Zr2Ba3Te3S4 (I4/mmm); r2SCAN+rVV10; density 5.07 g/cm³; energy above competing phases -6 meV/atom; cohesive energy 5.18 eV/atom